DFT results

crystal, case, method, proportion of Fe 3d character in the extra electron's orbital at the fragmented anion geometry [%], proportion of C 2p character in the extra electron's orbital at the fragmented anion geometry [%], proportion of O 2p character in the extra electron's orbital at the fragmented anion geometry [%], r_rms of the excess-electron orbital (fragmented anion) [Å]
gaseous Fe(C2Me2)(CO)4, name: (2-butyne)tetracarbonyliron, ωB97M-V//ωB97X-D3(BJ), 51, 26, 17, 1.6